Within r²SCAN, CrMoP2 in Imm2 is found to have a theoretical band gap of 0.00 eV.
Ba2AgPI2 in P63/mmc was studied in an independent-particle absorption spectrum (r2SCAN+rVV10, shifted to HSE06's gap), where its birefringence at 589 nm equals 0.408, its refractive index at 589 nm equals 2.69 and its theoretical height of the onset of absorption above the band gap equals 0.00 eV.
Ca2S5Zr2 in P-3m1 was studied in r²SCAN, where its width of the hyperbolic range of photon energy equals 0.67 eV, its chroma C* equals 25, its lightness L* equals 42, its redness a* equals 9, its yellowness b* equals -24 and its least plasma energy over polarisations equals 0.74 eV.
Ga2MoZn in I4/mmm was studied in r²SCAN, where its net moment equals 0.00 μB per atom.
Within r²SCAN, NaPSn in R3m is found to have a theoretical least direct gap of 1.66 eV.
GeLi2Pd in F-43m (wavelength: 633, thickness: 10) was studied in GGA-PBEsol, where its contrast of the reflectance between polarisations at 633 nm equals 0 points.
CrGaI6Rb2 in P-1 was studied in HSE, where its theoretical band gap equals 1.31 eV.
Within PET-MAD, harmonic (on a structure that the potential relaxed and DFT didn't), HfKLiSe3 in Cmcm is found to have a lowest optical phonon at Γ (negative if imaginary) by a learned potential of 39 cm⁻¹, a highest phonon at Γ without the LO shift by a learned potential of 453 cm⁻¹, a lowest phonon among the waves that double the cell (negative if imaginary) by a learned potential of 21 cm⁻¹, a most imaginary phonon (negative, or 0 if there is none) by a learned potential of 0 cm⁻¹, a top of the phonon spectrum by a learned potential of 457 cm⁻¹ and a mean phonon frequency by a learned potential of 170 cm⁻¹.
AuCu3-type Pd3Y was studied in r²SCAN, where its width of the clear window above the lowest plasmon equals 0.00 eV, its width of the hyperbolic range of photon energy equals 0.00 eV, its chroma C* equals 10, its lightness L* equals 75, its redness a* equals 0.00 and its yellowness b* equals -10.
CoH6NaSr in F-43m was studied in r²SCAN, where its hydrostatic piezoelectric coefficient equals 0.0 pC/N, its largest piezoelectric shear coefficient equals 7.7 pC/N and its largest coupling of a shear thickness vibration equals 2.2 %.
Within r²SCAN, GeScSi in Cmcm is found to have a share of sunlight that a flat surface absorbs of 37 %, a plasmonic quality −ε1/ε2 at 633 nm of 0.18, a reflectance at 633 nm of 57 %, a transmittance of daylight through a film 10 nm thick of 24 %, a contrast of the reflectance between polarisations at 633 nm of 9 points and a mean ε2 of the transitions between bands from 800 to 2500 nm of 36.0.
Within r2SCAN, from the Fermi surface, AuScSi in P-6m2 is found to have a mean plasma frequency of 1.47 eV.
Within r2SCAN+D4, ClH2N in P2_1 is found to have a volume of 14.5 Å³ per atom.
CN2Ta2 in P-4m2 was studied in r²SCAN, where its volume equals 10.6 Å³ per atom.
Ag4SSe in Amm2 was studied in r2SCAN with spin-orbit coupling, where its spin splitting at the valence edge in r2SCAN equals 0.000 meV, its Rashba coefficient of the valence edge in r2SCAN equals 0.12 eV Å, its share of the valence edge's spins on one axis in r2SCAN equals 100 %, its overall share of the valence edge's spins on one axis in r2SCAN equals 100 % and its spin splitting at the conduction edge in r2SCAN equals 1 meV.
Within r²SCAN, Ca5Ga3 in I4/mcm is found to have a volume of 29.1 Å³ per atom.